Computed values

According to AFQMC on the volume (against r2SCAN), rock salt MgS has an auxiliary-field quantum Monte Carlo correction to the volume of -1.2 %.